DFT results

Zn5Cd3S6Te2 (space group P3m1, No. 156); Stillinger-Weber (force field) (remark: without LO-TO splitting); top optical phonon: 440 cm⁻¹
B2 WMo (space group Pm-3m), +2% biaxial strain in the (001) plane; DFT (PBEsol) (remark: without LO-TO splitting); top optical phonon: 180 cm⁻¹
InRu2Pa (space group Fm-3m, No. 225), +0.8% biaxial strain in the (001) plane; PET-MAD-S 1.6 (machine-learned potential) (remark: without LO-TO splitting); top optical phonon: 166 cm⁻¹
C6H5N3OS (space group P21, No. 4), at 4 GPa; r2SCAN+D3(BJ) (remark: without LO-TO splitting); top optical phonon: 3224 cm⁻¹
C12H36Cl12O6S6Tc3 (space group P-1, No. 2); r2SCAN+rVV10 (remark: without LO-TO splitting); top optical phonon: 3168 cm⁻¹
FeSc2CaO6 (space group R-3, No. 148); CHGNet 0.3.0 (machine-learned potential) (remark: without LO-TO splitting); top optical phonon: 526 cm⁻¹
Ag4Au (space group I4/mmm, No. 139); EAM (force field) (remark: without LO-TO splitting); top optical phonon: 163 cm⁻¹
Al5InNP3As2 (space group Pm); DFT (PBEsol) (remark: without LO-TO splitting); top optical phonon: 528 cm⁻¹
AgKO2 (space group C2/m, No. 12); SevenNet-l3i5 (machine-learned potential) (remark: without LO-TO splitting); top optical phonon: 531 cm⁻¹
Ca2HfO4 (space group I4/mmm); SevenNet-l3i5 (machine-learned potential) (remark: without LO-TO splitting); top optical phonon: 642 cm⁻¹
Pt2Hf3S7Se3 (space group P3m1, No. 156); PET-MAD-S 1.6+D3(BJ) (machine-learned potential) (remark: without LO-TO splitting); top optical phonon: 337 cm⁻¹
Pb6STe5 (space group C2/m, No. 12); MACE-MPA-0 (machine-learned potential) (remark: without LO-TO splitting); top optical phonon: 180 cm⁻¹